Calculated properties

CaCdCu4O6 (Pmm2, no. 25), +3% (100) biaxial strain / DFT-r2SCAN (remark: doubtful: two programs disagree under PBEsol) / distance from copper to the closest atom in its first coordination shell: 1.879 Å